DFT-LDA run on Ba2ZrTiO6 [Amm2], +0.5% uniaxial strain along [100] (remark: doubtful) finished: directionally averaged hole effective mass (harmonic mean) = 1.373 mₑ
DFT (PBE) run on KCl finished: directionally averaged hole effective mass (harmonic mean) = 1.639 mₑ